monoclinic La13Gd3O24 (space group C2) by HSE06 hybrid DFT → computed Eg^dir 5.10 eV
monoclinic Na2InPuBr8 (space group P2/m) by HSE06 hybrid DFT → computed Eg^dir 2.91 eV
CoIn2IO8 (space group Cmmm) by r2SCAN meta-GGA → computed Eg^dir 1.20 eV, computed Eg^SOC 1.16 eV
monoclinic NaNdP4O12 (space group P21/c) by HSE06 hybrid DFT (remark: 4f levels left out) → computed Eg^dir 7.68 eV
monoclinic TiBO3 (space group C2/c) by r2SCAN+U → computed Eg^dir 1.63 eV
trigonal RbLiSiH6 (space group P312) by HSE06 hybrid DFT → computed Eg^dir 3.30 eV, computed Eg^SOC 3.15 eV
K2InAlSe4 (space group I-4) by HSE06 hybrid DFT → computed Eg^dir 2.86 eV, computed Eg^SOC 2.83 eV
monoclinic Na3La2AcSe6 (space group C2/m) by r2SCAN+rVV10 → computed Eg^dir 2.69 eV, computed Eg^SOC 2.44 eV
monoclinic RbGeVSe3 (space group P21/m) by HSE06 hybrid DFT → computed Eg^dir 0.25 eV
monoclinic NaNbO2F2 (space group P21/c) by HSE06 hybrid DFT → computed Eg^dir 5.10 eV, computed Eg^SOC 4.98 eV
hexagonal RbOsO3 (space group P63/mmc) by r2SCAN meta-GGA → computed Eg^dir 1.00 eV, computed Eg^SOC 0.76 eV
orthorhombic PbErCuS3 (space group Cmcm) by HSE06 hybrid DFT (remark: 4f levels left out) → computed Eg^dir 2.60 eV